DFT results

Within PBE, a (103) slab of tetragonal tungsten disilicide (#139) is found to have an E_surf of 2.36 J m⁻².
α-sodium molybdate was studied in r2SCAN, where its self-trapped hole (STH) binding energy equals 0.64 eV and its hole polaron level depth (ε_pol − E_VBM) equals 1.63 eV.